Calculated properties

crystal; space group; theory; bulk modulus [GPa]
tetragonal Cs2MoCl4Br2; I4/mmm; PET-OMat-S (machine-learned potential); 8